{"formula": "Ni₂Si₂Zn", "sg": "No. 164", "xc": "r2SCAN", "magnetization M [μ_B/atom]": 0.00}
{"formula": "BeCrO4", "sg": "I-4", "xc": "r2SCAN+rVV10", "magnetization M [μ_B/atom]": 0.00}
{"formula": "ThInPo", "sg": "I4/mmm", "xc": "PBEsol", "enthalpy of formation [eV per atom]": -0.62}
{"formula": "AsCsTe₂Zr₂", "sg": "No. 164", "xc": "r2SCAN", "enthalpy of formation [eV per atom]": -1.24}
{"formula": "GaS₃Tl₃", "sg": "No. 2", "xc": "optB86b-vdW", "cell volume per atom [Å^3/atom]": 26.4}
{"formula": "GePtTh", "sg": "No. 216", "xc": "HSE06", "theoretical band gap [eV]": 0.95}
{"formula": "SiO₂ zeolite TON with 12 bridging CH₂ groups", "xc": "Our DFT code (PBE-D3)", "index of refraction": 1.625, "static relative permittivity": 3.95, "density [g/cm3]": 1.71}
{"formula": "(0001) dicalcium silicide surface", "sg": "No. 194", "xc": "r2SCAN", "surface energy σ [J/m^2]": 0.73}
{"formula": "(0001) Cl₃LiMg surface", "sg": "No. 162", "xc": "r2SCAN+rVV10", "IE (semilocal DFT) [eV]": 6.36, "electron affinity E_ea calculated with a semilocal XC functional [eV]": 0.34}
{"formula": "CaTiBr6", "sg": "P312", "xc": "HSE06", "theoretical band gap [eV]": 2.59}
{"formula": "scandium niobate", "sg": "No. 109", "xc": "r2SCAN", "enthalpy of formation [eV per atom]": -3.32}
{"formula": "W₂Zr", "sg": "No. 227", "xc": "PBE", "magnetization M [μ_B/atom]": 0.00}
{"formula": "Si with 5% Ge, doped with 10^15.4 cm⁻³ Zn, grown at 700 °C with 10^0 bar of hydrogen", "xc": "Our DFT code (r2SCAN)", "remark": "in holes, at the solubility limit", "log10 of the doping limit in cm⁻³": 14.37}
{"formula": "Au on Pd(100) at −2% strain, at 280 K and 0.001 ML/s", "xc": "VASP (PBE)", "activation energy for terrace diffusion [eV]": 0.552, "step-edge descent barrier [eV]": 0.488, "decimal logarithm of the island density per square centimetre": 12.37, "uncovered seed fraction at 1 ML [%]": 2.65, "share of atoms swapped into the seed layer [%]": 0.0}
{"formula": "O₂ScTeY", "sg": "No. 63", "xc": "DD-r2SCANH with spin-orbit coupling", "offset of the lowest direct gap above the band gap computed with DD-r²SCANH [eV]": 0.29}
{"formula": "Ga₉HZr₃", "sg": "No. 8", "xc": "r2SCAN", "enthalpy of formation [eV per atom]": -0.35}
{"formula": "(11-20) BaBeHP surface", "sg": "No. 156", "xc": "r2SCAN+rVV10", "E_vac − E_VBM [eV]": 3.81}
{"formula": "defect cluster of two Y impurities and one adjacent vacancy (CN = 4 vacant site) in HfO₂ with Δμ(O) = −4.15 eV", "xc": "VASP (PBEsol, Makov-Payne)", "adiabatic detrapping energy of the first captured electron [eV]": 1.40, "structural relaxation energy associated with the first electron [eV]": 0.972}
{"formula": "sodium tetrathiostannate", "sg": "No. 114", "xc": "HSE06", "theoretical band gap [eV]": 3.21, "experiment": "Na4SnS4 (tetragonal, second modification): band gap = 3.25 eV"}
{"formula": "Sr3Sn2O7", "sg": "I4/mmm", "xc": "r2SCAN", "shear modulus μ [GPa]": 82, "Young's modulus [GPa]": 206}
{"formula": "GaAs grown in a hydrogen ambient (10^−1 bar, 1000 °C, anion share 0.73) with Zn at a doping level of 10^20.21 cm⁻³ and given a post-growth anneal at 475 °C", "xc": "HSE (33% exact exchange) with charged-cell correction", "acceptor transition level relative to the VBM [eV]": 0.0236}
{"formula": "BaBr₄Zn", "sg": "No. 88", "case": "gap: HSE06, wavelength: 589, thickness: 500", "xc": "r2SCAN with independent particles and HSE06's gap, where absorption reaches 1 per μm", "optical absorption edge taken at α = 1 μm⁻¹ [eV]": 4.88}
{"formula": "FGd₃O₄", "sg": "No. 119", "xc": "r2SCAN", "density [g/cm3]": 7.15, "decomposition energy (negative if stable) [meV atom⁻¹]": 193, "cohesive energy [eV per atom]": 6.71}
{"formula": "AlSb grown at 850 °C (anion share 1) with Be at a doping level of 10^17.8 cm⁻³", "xc": "Our DFT code (r2SCAN)", "log₁₀ of the free-hole density n_h in cm⁻³": 17.72, "acceptor transition level relative to the VBM [eV]": 0.0293, "supersaturation expressed as a chemical potential difference [eV]": -1.04}